DFT results

When electrons in the conduction band of monoclinic Cd2HgS3 [No. 9] is calculated with HSE06+SOC, the S (900 K, doping 1e+18 cm⁻³) is -392 μV K⁻¹, the S (900 K, doping 1e+19 cm⁻³) is -205 μV K⁻¹ and the S (900 K, doping 1e+20 cm⁻³) is -72 μV K⁻¹. When hole-type charge carriers in chalcopyrite silver indium selenide [No. 122] is calculated with HSE06+SOC, the S (900 K, doping 1e+18 cm⁻³) is 614 μV K⁻¹, the S (900 K, doping 1e+19 cm⁻³) is 467 μV K⁻¹, the S (900 K, doping 1e+20 cm⁻³) is 281 μV K⁻¹ and the S (900 K, doping 1e+21 cm⁻³) is 131 μV K⁻¹. When electrons in the conduction band of tetragonal MgKP [No. 129] is calculated with HSE06+SOC, the S (900 K, doping 1e+18 cm⁻³) is -458 μV K⁻¹, the S (900 K, doping 1e+19 cm⁻³) is -267 μV K⁻¹ and the S (900 K, doping 1e+20 cm⁻³) is -127 μV K⁻¹. We ran r2SCAN+SOC on hole-type charge carriers in orthorhombic ordered Ba1.5Sr0.5Ge [No. 72] (remark: The undoped crystal's own electrons and holes change the coefficient by 10 μV/K or more up to 10¹⁹ per cm³ at 300 K, up to 10¹⁹ at 600 K and up to 10²⁰ at 900 K, and the second set's often at heavier doping and lower temperature too. Those values, of which some even have their sign reversed, hang on the gap, and on giving electrons and holes the same relaxation time. r2SCAN usually makes a gap too narrow. HSE06 gives these bands a gap of 0.24 eV) and found that its S (900 K, doping 1e+18 cm⁻³) is -13 μV K⁻¹, its S (900 K, doping 1e+19 cm⁻³) is 27 μV K⁻¹, its S (900 K, doping 1e+20 cm⁻³) is 182 μV K⁻¹ and its S (900 K, doping 1e+21 cm⁻³) is 72 μV K⁻¹. We ran r2SCAN+SOC on electrons in the conduction band of orthorhombic Nb2BaO4 [No. 57] (remark: The undoped crystal's own electrons and holes change the coefficient by 10 μV/K or more up to 10¹⁸ per cm³ at 900 K, and the second set's often at heavier doping and lower temperature too. Those values hang on the gap, and on giving electrons and holes the same relaxation time. r2SCAN usually makes a gap too narrow. HSE06 gives these bands a gap of 1.46 eV) and found that its S (900 K, doping 1e+18 cm⁻³) is -325 μV K⁻¹, its S (900 K, doping 1e+19 cm⁻³) is -563 μV K⁻¹, its S (900 K, doping 1e+20 cm⁻³) is -374 μV K⁻¹ and its S (900 K, doping 1e+21 cm⁻³) is -178 μV K⁻¹. We ran HSE06+SOC on electrons in the conduction band of luzonite-type In0.25Ga0.75P and found that its S (900 K, doping 1e+18 cm⁻³) is -609 μV K⁻¹, its S (900 K, doping 1e+19 cm⁻³) is -420 μV K⁻¹, its S (900 K, doping 1e+20 cm⁻³) is -270 μV K⁻¹ and its S (900 K, doping 1e+21 cm⁻³) is -138 μV K⁻¹. We ran HSE06+SOC on electrons in the conduction band of tetragonal UK2GeO6 [No. 84] (remark: The electrons are so heavy that they may hop rather than move in bands, which the calculation assumes) and found that its S (900 K, doping 1e+18 cm⁻³) is -869 μV K⁻¹, its S (900 K, doping 1e+19 cm⁻³) is -670 μV K⁻¹, its S (900 K, doping 1e+20 cm⁻³) is -472 μV K⁻¹ and its S (900 K, doping 1e+21 cm⁻³) is -276 μV K⁻¹. We ran r2SCAN+SOC on electrons in the conduction band of rhombohedral SiP (silicon phosphide) [No. 166] (remark: The undoped crystal's own electrons and holes change the coefficient by 10 μV/K or more up to 10¹⁸ per cm³ at 600 K and up to 10¹⁹ at 900 K, and the second set's often at heavier doping and lower temperature too. Those values hang on the gap, and on giving electrons and holes the same relaxation time. r2SCAN usually makes a gap too narrow. HSE06 gives these bands a gap of 1.09 eV) and found that its S (900 K, doping 1e+18 cm⁻³) is -251 μV K⁻¹, its S (900 K, doping 1e+19 cm⁻³) is -504 μV K⁻¹, its S (900 K, doping 1e+20 cm⁻³) is -337 μV K⁻¹ and its S (900 K, doping 1e+21 cm⁻³) is -158 μV K⁻¹.